First-principles data

At the r²SCAN+rVV10//rev-vdW-DF2 level, *NH3 + *F → *NH2 + *HF on ZrAl3(110) (D0₂₃, Al-terminated) (remark: the same calculation in rev-vdW-DF2 missed its lab check; a lower minimum lies just before the saddle) shows an activation barrier from the separately adsorbed reactants of 1.73 eV.
According to RPBE//rev-vdW-DF2, the surface step Ti(CH3)Cl3* + AlH2* → Ti(CH3)Cl2* + AlH2Cl* on the aluminum-terminated (110) face of Al3Ti has an activation barrier from the separately adsorbed reactants of 0.36 eV.
According to r²SCAN+rVV10//rev-vdW-DF2, NH* + O* → OH* + N* on the mixed aluminum–ruthenium-terminated (110) surface of RuAl (remark: the same calculation in rev-vdW-DF2 missed its lab check; the slab's lower magnetic state isn't used) has an activation barrier from the separately adsorbed reactants of 1.60 eV.
At the RPBE//rev-vdW-DF2 level, the surface step H2O* + Cl* → HCl* + OH* on an Ir(111) slab carrying 7.8 preadsorbed Cl atoms per nm² (supercell area of 1.03 nm²) (remark: the layer rearranges into a higher form than its reference, and a lower one may exist; the barrier may be too high, as the path starts above the reactants' lowest state; the search may have missed a lower arrangement of the layer) shows an activation barrier from the separately adsorbed reactants of 0.92 eV and a reverse activation barrier from the separately adsorbed products of 0.29 eV.
At the r²SCAN+rVV10//rev-vdW-DF2 level, Mo(acac)2(ad) + H(ad) → Mo(acac)(ad) + acacH(ad) on the (111) face of molybdenum (Hacac: acetylacetone (enol), acac: acetylacetonate) (remark: the same calculation in rev-vdW-DF2 missed its lab check; a much lower path may exist; only an estimate, as no saddle converged) shows an activation barrier from the separately adsorbed reactants of 4.36 eV.
At the rev-vdW-DF2 level, the surface step AlH3Cl* + NiCl* → AlH2Cl* + NiHCl* on the aluminum-terminated (10-11) face of Ni2Al3 (remark: this method missed its lab check) shows an activation barrier from the separately adsorbed reactants of 0.57 eV.
According to RPBE//rev-vdW-DF2, the reaction Si2H6* + F* → SiH3SiH2* + HF* on Si-terminated IrSi(011) (axes b < a < c) precovered with 5.1 F per nm² (supercell area of 1.57 nm²) (remark: an adsorbed state may be short-lived; it may split as it lands; the surface itself rearranges; the layer rearranges into a higher form than its reference, and a lower one may exist; the barrier may be too high, as the path starts above the reactants' lowest state; the saddle has no imaginary mode on a rigid slab; DFT didn't follow the whole path) has an activation barrier from the separately adsorbed reactants of 0.96 eV.
According to RPBE//rev-vdW-DF2, CH3C(CH3)O* + O* → CH3C(CH2)O* + OH* on W(110) has an activation barrier from the separately adsorbed reactants of 1.41 eV.
According to optB88-vdW//rev-vdW-DF2, the reaction MoBr4* + Si* → MoBr3* + SiBr* on Si-terminated Mo3Si(110) precovered with 8.9 Si per nm² (1.35 nm² cell) (remark: the same calculation in rev-vdW-DF2 missed its lab check on clean surfaces' barriers; an adsorbed state may be short-lived; only an estimate, as no saddle converged) has an activation barrier from the separately adsorbed reactants of 0.64 eV.
At the r²SCAN+rVV10//rev-vdW-DF2 level, the reaction of adsorbed AlCl₂ with adsorbed CuCl to form adsorbed AlCl₃ and an adsorbed copper atom on Al/Cu-terminated θ-CuAl₂(101) (remark: the same calculation in rev-vdW-DF2 missed its lab check; only an estimate, as no saddle converged) shows an activation barrier from the separately adsorbed reactants of 0.44 eV.
According to r²SCAN+rVV10//rev-vdW-DF2, the reaction Ta(CH3)2(NH2)Cl2* + H* → Ta(CH3)(NH2)Cl2* + CH4* on N-terminated ε-TaN(10-11) (remark: the same calculation in rev-vdW-DF2 missed its lab check; a bond is so stretched that an adsorbate may be little more than its pieces; the barrier may be far too high, as the path may not begin at the reactant's lowest pose) has an activation barrier from the separately adsorbed reactants of 1.75 eV.
According to rev-vdW-DF2, the surface step Si2H6* + Cl* → SiH3SiH2* + HCl* on an Ru(0001) slab carrying 5.9 preadsorbed Cl atoms per nm² (supercell area of 1.02 nm²) (remark: this method missed its lab check on clean surfaces' barriers; an adsorbate has partly split; it may split as it lands; the barrier may be too high, as the path starts above the reactants' lowest state; a lower path, on which other bonds change too, may exist; the barrier may be too low, as DFT didn't follow the whole path) has an activation barrier from the separately adsorbed reactants of 1.82 eV.
According to RPBE//rev-vdW-DF2, the reaction of adsorbed 1-dimethylamino-2-propoxide with CH3CH2OH* to form adsorbed 1-dimethylamino-2-propanol and CH3CH2O* on Cu(111) (Hdmap: 1-dimethylamino-2-propanol, dmap: 1-dimethylamino-2-propoxide) has an activation barrier from the separately adsorbed reactants of 0.20 eV.
According to RPBE//rev-vdW-DF2, the reaction SiCl* + H* → HCl* + Si* on Ni/Si-terminated NiSi(010) (axes b < a < c) (remark: only an estimate, as no saddle converged) has an activation barrier from the separately adsorbed reactants of 1.62 eV.
At the r²SCAN+rVV10//rev-vdW-DF2 level, Ni(CH2CHCH2)* + O* → Ni(CH2CHCH)* + OH* on Ni(111) (remark: the same calculation in rev-vdW-DF2 missed its lab check) shows an activation barrier from the separately adsorbed reactants of 1.04 eV.
According to RPBE//rev-vdW-DF2, CH3CH* + O* → CH3C* + OH* on Rh(100) has an activation barrier from the separately adsorbed reactants of 0.56 eV.
At the r²SCAN+rVV10//rev-vdW-DF2 level, the reaction Hf(Cp)* + H* → Hf* + CpH* on Hf/N-terminated HfN(100) (remark: the same calculation in rev-vdW-DF2 missed its lab check; a lower minimum lies just before the saddle; only an estimate, as no saddle converged) shows an activation barrier from the separately adsorbed reactants of 2.62 eV.
At the rev-vdW-DF2 level, the reaction SiF* + H* → HF* + Si* on Si-terminated ZrSi2(021) (axes c < a < b) (remark: this method missed its lab check) shows an activation barrier from the separately adsorbed reactants of 2.35 eV.
According to rev-vdW-DF2, the reaction HfCp2Cl2* + Si* → HfCp2Cl* + SiCl* on Si-terminated HfSi(210) (axes b < c < a) (remark: this method missed its lab check; only an estimate, as no saddle converged) has an activation barrier from the separately adsorbed reactants of 0.59 eV.
At the r²SCAN+rVV10//rev-vdW-DF2 level, the reaction MoI4* + SiH3* → MoI3* + SiH3I* on Mo/Si-terminated tetragonal MoSi2(110) (remark: the same calculation in rev-vdW-DF2 missed its lab check; the top lies below the separated reactants or products) shows an activation barrier from the separately adsorbed reactants of 0.45 eV.
At the optB88-vdW//rev-vdW-DF2 level, Al(CH3)2* + CuI* → Al(CH3)2I* + Cu* over Al/Cu-terminated η2-CuAl(001), axes labelled so that b < c < a (remark: the same calculation in rev-vdW-DF2 missed its lab check) shows an activation barrier from the separately adsorbed reactants of 0.69 eV.
At the rev-vdW-DF2 level, the elementary step Ni(CH3)Cl(ads) + H(ads) → NiCl(ads) + CH4(ads) on the Al-terminated (100) surface of NiAl (remark: this method missed its lab check) shows an activation barrier from the separately adsorbed reactants of 1.10 eV.
At the r²SCAN+rVV10//rev-vdW-DF2 level, the reaction Ti(CH3)Cl3* + SiCl3* → Ti(CH3)Cl2* + SiCl4* on Si/Ti-terminated C54-TiSi2(131) (axes a < b < c) (remark: the same calculation in rev-vdW-DF2 missed its lab check; the saddle has no imaginary mode on a rigid slab) shows an activation barrier from the separately adsorbed reactants of 1.55 eV.
According to r²SCAN+rVV10//rev-vdW-DF2, the reaction PtF6* + B* → PtF5* + BF* on Pt(111) (remark: the same calculation in rev-vdW-DF2 missed its lab check) has an activation barrier from the separately adsorbed reactants of 0.51 eV.